r²SCAN+rVV10 predicts that PH3 adsorbed on hydroxylated monoclinic ZrO2(-111), with 4.5 bridging OH per nm² (coverage 0.75 per nm², intact) has a substrate deformation energy E_def,sub of 0.06 eV, a deformation energy of the adsorbate of 0.03 eV, an interaction energy between the distorted adsorbate and distorted surface of -0.69 eV, a nonlocal dispersion contribution to the adsorption energy of -0.19 eV, a zero-point vibrational energy difference upon adsorption of 0.06 eV and a maximum harmonic frequency of the adsorbate of 2453 1/cm. r²SCAN+rVV10 gives H2O adsorption on AlN(0001) covered by NH2 on 0.75 and NH3 on 0.25 of the top Al atoms (not dissociated, surface concentration 1.00E14 cm-2) (remark: the slab has an unscreened polarization field) a substrate deformation energy E_def,sub of 0.06 eV, a deformation energy of the adsorbate of 0.01 eV, an interaction energy between the distorted adsorbate and distorted surface of -0.43 eV, a nonlocal dispersion contribution to the adsorption energy of -0.08 eV, a zero-point vibrational energy difference upon adsorption of 0.07 eV and a maximum harmonic frequency of the adsorbate of 3861 1/cm. r²SCAN+rVV10 gives O2 adsorbed on a free monolayer of h-BN (coverage 0.74 per nm², intact) a substrate deformation energy E_def,sub of 0.00 eV, a deformation energy of the adsorbate of 0.00 eV, an interaction energy between the distorted adsorbate and distorted surface of -0.12 eV, a nonlocal dispersion contribution to the adsorption energy of -0.07 eV, a zero-point vibrational energy difference upon adsorption of 0.01 eV and a maximum harmonic frequency of the adsorbate of 1619 1/cm. r²SCAN+rVV10 gives thiophene adsorbed on bare Si(100), with buckled dimers (p(2×2)) (not dissociated, surface concentration 0.85E14 cm-2) a substrate deformation energy E_def,sub of 1.60 eV, a deformation energy of the adsorbate of 6.75 eV, an interaction energy between the distorted adsorbate and distorted surface of -10.78 eV and a nonlocal dispersion contribution to the adsorption energy of -0.35 eV. r²SCAN+rVV10 predicts that trifluoroacetylacetone (enol) adsorbed on bare Co(0001) (coverage 1.19 per nm², intact) has a substrate deformation energy E_def,sub of 0.25 eV, a deformation energy of the adsorbate of 2.37 eV, an interaction energy between the distorted adsorbate and distorted surface of -4.23 eV and a nonlocal dispersion contribution to the adsorption energy of -0.79 eV. r²SCAN+rVV10 predicts that RuO4 adsorbed on fluorinated monoclinic HfO2(001) with 7.6 bridging F per nm² (not dissociated, surface concentration 0.95E14 cm-2) (remark: one of several forms of this termination; the surface is metastable, as it has a lower form) has a substrate deformation energy E_def,sub of 0.15 eV, a deformation energy of the adsorbate of 0.05 eV, an interaction energy between the distorted adsorbate and distorted surface of -1.05 eV, a nonlocal dispersion contribution to the adsorption energy of -0.31 eV, a zero-point vibrational energy difference upon adsorption of 0.02 eV and a maximum harmonic frequency of the adsorbate of 995 1/cm. r²SCAN+rVV10 predicts that SiH2 adsorbed on amorphous Al2O3 with 7.2 OH per nm² (coverage 0.90 per nm², intact) (remark: one small patch, and a learned potential made the glass; the surface is metastable, as it has a lower form; at best metastable, as a reacted form is lower in r2SCAN+rVV10; a bond of the surface opens) has a substrate deformation energy E_def,sub of 0.56 eV, a deformation energy of the adsorbate of 0.02 eV, an interaction energy between the distorted adsorbate and distorted surface of -2.76 eV, a nonlocal dispersion contribution to the adsorption energy of -0.23 eV, a zero-point vibrational energy difference upon adsorption of 0.14 eV and a maximum harmonic frequency of the adsorbate of 2051 1/cm. r²SCAN+rVV10 gives Cr(CO)6 adsorbed on bare Rh(111) (coverage 1.01 per nm², intact) (remark: at best metastable, as a reacted form is lower in r2SCAN+rVV10) a substrate deformation energy E_def,sub of 0.00 eV, a deformation energy of the adsorbate of 0.02 eV, an interaction energy between the distorted adsorbate and distorted surface of -0.61 eV and a nonlocal dispersion contribution to the adsorption energy of -0.50 eV. r²SCAN+rVV10 predicts that MoF6 on the Ge(100)-(2×1):Cl surface, one Cl on every dimer atom (not dissociated, surface concentration 0.78E14 cm-2) (remark: the gap nearly closes, so it's sensitive to the cell and method) has a substrate deformation energy E_def,sub of 0.06 eV, a deformation energy of the adsorbate of 0.00 eV, an interaction energy between the distorted adsorbate and distorted surface of -0.37 eV and a nonlocal dispersion contribution to the adsorption energy of -0.26 eV. r²SCAN+rVV10 predicts that NH3 adsorbed on bare Ti-terminated TiN(111) (not dissociated, surface concentration 1.08E14 cm-2) (remark: the slab's magnetism is unchecked; the slab's magnetism is probably much exaggerated) has a substrate deformation energy E_def,sub of 0.06 eV, a deformation energy of the adsorbate of 0.00 eV, an interaction energy between the distorted adsorbate and distorted surface of -1.26 eV, a nonlocal dispersion contribution to the adsorption energy of -0.15 eV, a zero-point vibrational energy difference upon adsorption of 0.09 eV and a maximum harmonic frequency of the adsorbate of 3516 1/cm. r²SCAN+rVV10 predicts that EtNH2 adsorbed on bare cubic TaN(100), distorted (not dissociated, surface concentration 0.65E14 cm-2) (remark: the thin slab distorts; the surface is metastable, as it has a lower form) has a substrate deformation energy E_def,sub of 0.11 eV, a deformation energy of the adsorbate of 0.02 eV, an interaction energy between the distorted adsorbate and distorted surface of -1.76 eV and a nonlocal dispersion contribution to the adsorption energy of -0.32 eV. r²SCAN+rVV10 predicts that NH on the bare tungsten (110) surface (not dissociated, surface concentration 0.88E14 cm-2) has a substrate deformation energy E_def,sub of 0.11 eV, a deformation energy of the adsorbate of 0.02 eV, an interaction energy between the distorted adsorbate and distorted surface of -6.30 eV, a nonlocal dispersion contribution to the adsorption energy of -0.16 eV, a zero-point vibrational energy difference upon adsorption of 0.18 eV and a maximum harmonic frequency of the adsorbate of 3483 1/cm. r²SCAN+rVV10 predicts that trisilylamine adsorbed on a free sheet of graphene (coverage 0.77 per nm², intact) has a substrate deformation energy E_def,sub of 0.00 eV, a deformation energy of the adsorbate of 0.05 eV, an interaction energy between the distorted adsorbate and distorted surface of -0.55 eV and a nonlocal dispersion contribution to the adsorption energy of -0.34 eV. r²SCAN+rVV10 gives Ru(EtCp)2 adsorbed on hydroxylated rutile SnO2(110), with 4.7 terminal OH and 4.7 bridging OH per nm² (not dissociated, surface concentration 0.78E14 cm-2) (remark: the gap nearly closes, so it's sensitive to the cell and method) a substrate deformation energy E_def,sub of 0.03 eV, a deformation energy of the adsorbate of 0.07 eV, an interaction energy between the distorted adsorbate and distorted surface of -0.93 eV and a nonlocal dispersion contribution to the adsorption energy of -0.64 eV. r²SCAN+rVV10 gives NiCp2 adsorbed on bare Ru(0001) (not dissociated, surface concentration 0.99E14 cm-2) (remark: partly dissociated, with a bond stretched by over 18%) a substrate deformation energy E_def,sub of 0.39 eV, a deformation energy of the adsorbate of 4.99 eV, an interaction energy between the distorted adsorbate and distorted surface of -9.21 eV and a nonlocal dispersion contribution to the adsorption energy of -1.24 eV. r²SCAN+rVV10 predicts that NH3 on am-Ta2O5 with a surface OH concentration of 4.7×10¹⁴ cm⁻² (not dissociated, surface concentration 0.79E14 cm-2) (remark: one small patch, and a learned potential made the glass; the surface is metastable, as it has a lower form) has a substrate deformation energy E_def,sub of 0.29 eV, a deformation energy of the adsorbate of 0.01 eV, an interaction energy between the distorted adsorbate and distorted surface of -1.42 eV, a nonlocal dispersion contribution to the adsorption energy of -0.14 eV, a zero-point vibrational energy difference upon adsorption of 0.12 eV and a maximum harmonic frequency of the adsorbate of 3588 1/cm.